Compound	Case	Method	Remark	1σ spread of the Zn 2p core-level binding-energy shift over 20 sites where that atom is Zn [eV]
amorphous InGaZnO4 with a low mass density of 5.24 g cm⁻³	metal atom (of those within 4 Å) whose 1s level changes most at an O vacancy (charge +2)	HSE06 ΔSCF on r²SCAN geometries	not checked against measurements; a learned potential made the glass; some sites aren't minima in HSE06; most sites include a lasting rearrangement of the glass	0.55